First-principles data

rhombohedral ordered PbS₀.₅Se₀.₅(11-20) surface in No. 166, 8.5 Å film | GGA-PBE | electron affinity χ 3.4 eV
CoFe in Imma, (001) surface, 4.0 Å film | DFT-LDA (remark: doubtful: it includes the strain energy of another functional's geometry) | E_surf 3.0 J m-2
monoclinic rhodium monosilicide (RhSi) in No. 14, (010) face, 9.2 Å film | GGA-PBE | average nearest-neighbor distance 2.390 Å | vertical distance between the film's topmost and bottommost nuclei 7.515 Å | min. internuclear distance 2.332 Å
trigonal ordered In₀.₅Ga₀.₅Se₀.₅Te₀.₅ in No. 156, P-on-Te substitution (P_Te) (next to 3 In), 25% P | DFT-LDA (remark: doubtful) | total spin moment per cell 0.119 μ_B | largest atomic spin magnetic moment 0.044 μ_B
rhombohedral NaAlSSe(11-20) surface in No. 160, 16.2 Å film | PBE0@PBE | calculated bandgap energy 3.6 eV
monoclinic HfGeZrTiO₈ in No. 6 | vdW-DF-C09 (remark: doubtful: it includes the strain energy of another functional's geometry) | ΔH_mix relative to Hf₂ZrTiO₈ (P2/m) and Ge₂ZrTiO₈ (P2/m) 5.870 meV per atom
trigonal ordered Zr₀.₅Ti₀.₅SSe in No. 164, neutral S vacancy defect (Vac_S), 24-atom cell | DFT-LDA | near-Fermi-level density of states (DOS, window half-width ≈ 0.4 eV) 0.410 states/eV per atom
trigonal Sc₂Ge₂S₅ in No. 164 | DFT-LDA (remark: without LO-TO splitting) | highest phonon wavenumber at q = 0 (without LO–TO splitting) 363 1/cm
tetragonal Ti₃Pd₅(110) surface in No. 123, 11.7 Å film | MEAM (force field) | E_surf 2.0 J m-2
monoclinic GaB₃N₃As in No. 8, ultrathin sheet, 1 layer | PBE+D3(BJ) | harmonic mean of the directional hole effective masses 0.256 m_e
In2AlN3 in P3m1 | GGA-PBEsol | unit-cell parameter a 3.377 Å | c-axis lattice parameter 8.364 Å
monoclinic C₂Si₃ in No. 8 | AM05 (remark: doubtful: it includes the strain energy of another functional's geometry) | formation energy from the elements 0.4 eV atom⁻¹